At the HSE06@PBE level, the (001) surface of BaLa2ZrO6 (P21/c) (6.0 Å film) shows a CBM depth below vacuum of 1.63 eV.
At the GGA-PBE level, the (110) surface of zinc-blende silicon carbide (9.3 Å film with H-terminated surfaces) shows a CBM depth below vacuum of 3.07 eV.
At the GGA-PBE level, a freestanding sheet of Sc3SbTe6 shows a CBM depth below vacuum of 4.91 eV.
According to r²SCAN, the (11-20) surface of In5P4As (R3m, rhombohedral) (8.5 Å slab) has a CBM depth below vacuum of 3.87 eV.
At the HSE level, a freestanding sheet of zirconium ditelluride (remark: doubtful: the k-points may have missed a band edge, or a crossing of bands) shows a CBM depth below vacuum of 4.81 eV.
At the GGA-PBEsol level, the (001) surface of ZnS (P42/mnm) (11.4 Å film) shows a CBM depth below vacuum of 3.62 eV. Experimentally, ZnS (cubic, F-43m) has an electron affinity of 3.9 eV (298 K).
At the optB86b-vdW level, the (100) surface of Li2MgZrO4 (I-4m2, tetragonal) (10.5 Å slab) shows a CBM depth below vacuum of 2.28 eV.
At the HSE level, the (11-20) surface of Al2NP (R3m, rhombohedral) (5.2 Å slab) shows a CBM depth below vacuum of 4.08 eV.
According to LDA, a freestanding sheet of 3R-molybdenum disulphide (4-layer stack) (remark: doubtful) has a CBM depth below vacuum of 4.74 eV. When MoS2 (P63/mmc) is measured, the electron affinity is 4 eV.
According to GGA-PBE, the (0001) surface of corundum-type gallium(III) oxide (11.2 Å slab) has a CBM depth below vacuum of 4.15 eV. When Ga2O3 (C2/m) is measured, the electron affinity is 4 eV (approximate).
At the HSE level, a freestanding sheet of MoPBr (remark: doubtful) shows a CBM depth below vacuum of 2.87 eV.
At the HSE06@PBE level, the (010) surface of GaAlB2N4 (Cm, monoclinic) (7.1 Å slab) (remark: doubtful: differences from other cells or methods may come from unequal k-meshes, smearings or other settings) shows a CBM depth below vacuum of 2.80 eV.
At the HSE level, the (100) surface of K2NiF4-type cesium tetrachlorocadmate (8.1 Å slab) shows a CBM depth below vacuum of 2.38 eV.
According to HSE06@PBE, a freestanding sheet of AuAlSe2 (Pmn2_1, orthorhombic) (3-layer stack) (remark: doubtful) has a CBM depth below vacuum of 4.41 eV.
At the HSE level, the (10-10) surface of wurtzite aluminum phosphide (6.7 Å slab) shows a CBM depth below vacuum of 3.65 eV.
At the GGA-PBEsol level, the (001) surface of tetragonal magnesium fluoride (7.6 Å slab) shows a CBM depth below vacuum of 1.76 eV.
At the PBE0@PBE level, the (010) surface of alumotantite (aluminum tantalate) (5.7 Å slab) shows a CBM depth below vacuum of 2.18 eV.
At the HSE06@PBE level, a (10-10)-oriented slab of lithium chloride (about 14 Å thick, with fluorine in place of the outermost chlorine) shows a CBM depth below vacuum of 1.08 eV.
According to GGA-PBEsol, the (010) surface of Mg4Se3Te (Cm) (4.3 Å film) has a CBM depth below vacuum of 3.29 eV.
According to GGA-PBEsol, the (100) surface of Ga4AlPAs4 (Imm2, orthorhombic) (4.0 Å slab) (remark: doubtful: the k-points may have missed a band edge, or a crossing of bands) has a CBM depth below vacuum of 3.73 eV.
According to GGA-PBE, the (11-20) surface of InGaNAs (R3m, rhombohedral) (3.7 Å slab) has a CBM depth below vacuum of 3.55 eV.
According to LDA, the (11-20) surface of sodium yttrium oxide (R-3m, rhombohedral) (3.4 Å slab) has a CBM depth below vacuum of 2.02 eV.
According to GGA-PBE, the (010) surface of GeSnO4 (Cmmm, orthorhombic) (13.3 Å slab) has a CBM depth below vacuum of 6.60 eV.
According to PBE+D3(BJ), the (10-10) surface of In3AlGa2P3As3 (P31m) (18.5 Å film) has a CBM depth below vacuum of 3.92 eV.